First-principles data

When Cs₂LiGaAs₂ (Ibam) is calculated with r²SCAN+rVV10 shifted to the HSE06 gap, the RI at 589 nm (along a) is 3.21, the refractive index at 589 nm for light polarized along b is 2.94 and the refractive index n_c at 589 nm is 3.40.
When Li₃Co₃(PO₄)₄ (P1) is calculated with r²SCAN+U shifted to the HSE06 gap, the RI at 589 nm (vibration direction 45° from a) is 1.98, the refractive index at 589 nm in a direction 23° from the b axis is 2.05 and the principal refractive index at 589 nm (axis inclined 41° to c) is 2.10.
When Ca4N2HBr (R-3m) is calculated with r²SCAN shifted to the HSE06 gap, the ordinary refractive index at 589 nm is 2.21 and the refractive index n_c at 589 nm is 2.29.
We ran r²SCAN shifted to the HSE06 gap on Sr₅Ta₄O₁₅ (P3̄c1) and found that its ordinary refractive index at 589 nm is 2.09 and its refractive index n_c at 589 nm is 1.99.
We ran r²SCAN+rVV10 shifted to the HSE06 gap on Sr₅Sb₃F (I4/mcm) and found that its ordinary refractive index at 589 nm is 3.58 and its refractive index n_c at 589 nm is 3.51.
We ran r²SCAN shifted to the HSE06 gap on weberite-type Dy₃TaO₇ (C222₁) and found that its RI at 589 nm (along a) is 2.05, its refractive index at 589 nm for light polarized along b is 2.05 and its refractive index n_c at 589 nm is 1.99.
When ReS₂O₉Cl (P1̄) is calculated with r²SCAN+rVV10 shifted to the HSE06 gap, the principal refractive index at 589 nm (axis inclined 32° to c) is 1.82, the RI at 589 nm (vibration direction 52° from a) is 1.92 and the refractive index at 589 nm in a direction 30° from the b axis is 2.00.
When K₂ZnBr₄ (P2₁) is calculated with r²SCAN+rVV10 shifted to the HSE06 gap, the refractive index at 589 nm for light polarized along b is 1.74, the refractive index at 589 nm nearly normal to the bc plane is 1.75 and the principal refractive index at 589 nm (axis inclined 3° to c) is 1.75.
We ran r²SCAN shifted to the HSE06 gap on SrHf₇O₁₅ (P1̄) and found that its refractive index at 589 nm in a direction 34° from the b axis is 2.06, its RI at 589 nm (vibration direction 39° from a) is 2.07 and its principal refractive index at 589 nm (axis inclined 21° to c) is 2.09.
When Bi2NiRuO8 (Cmmm) is calculated with r²SCAN+U shifted to the HSE06 gap, the RI at 589 nm (along a) is 2.44, the refractive index at 589 nm for light polarized along b is 2.18 and the refractive index n_c at 589 nm is 3.53.
We ran r²SCAN shifted to the HSE06 gap on Sr4Nb2O9 (Immm) and found that its RI at 589 nm (along a) is 2.03, its refractive index at 589 nm for light polarized along b is 2.02 and its refractive index n_c at 589 nm is 2.03.
When Y₂NiRhO₆ (C2/m) is calculated with r²SCAN+U shifted to the HSE06 gap, the refractive index at 589 nm in a direction 34° from the b axis is 2.28, the principal refractive index at 589 nm (axis inclined 61° to c) is 2.28 and the principal refractive index at 589 nm (axis inclined 33° to c) is 2.69.
When CsIrTeO₆ (Imma) is calculated with r²SCAN shifted to the HSE06 gap, the RI at 589 nm (along a) is 3.60, the refractive index at 589 nm for light polarized along b is 2.20 and the refractive index n_c at 589 nm is 2.27.
We ran r²SCAN shifted to the HSE06 gap on LiCdBO₃ (P6̄) and found that its ordinary refractive index at 589 nm is 1.78 and its refractive index n_c at 589 nm is 1.72.
We ran r²SCAN+U+rVV10 shifted to the HSE06 gap on TlAgCoBr₄ (I4̄) and found that its ordinary refractive index at 589 nm is 2.08 and its refractive index n_c at 589 nm is 1.94.
We ran r²SCAN shifted to the HSE06 gap on Ti₂Pt₂InSb (I4̄2d) and found that its ordinary refractive index at 589 nm is 7.28 and its refractive index n_c at 589 nm is 7.35.